First-principles data

formula, system, functional, remark, stable charge across the gap of Ge [e]
interstitial H near the interface of Al2O3 on Ge(001), "5.8 Å into the amorphous Al2O3 from interface 2, the lower (001) face of Ge against Al2O3, bonded to 1 O at charge +1, bonded to 2 Al at charge -1", TASK, one site in one model; shallow levels aren't counted; includes a wider rearrangement of the stack, 1
Ge dangling bond (backed by three O) with added OH near the interface of GeO2 on Ge(001), 3.6 Å into the amorphous GeO2 from interface 2, DFT-r2SCAN, one site in one model; shallow levels aren't counted; a lower structure may be missing, 0.00